Computed values

* tetragonal Sn3SSe2 (I4/mmm, no. 139): PBE E_f -0.42 eV per atom
* Li3TaSe2Te2 (F-43m): PBE (remark: doubtful) directionally averaged hole effective mass (harmonic mean) 1.285 m₀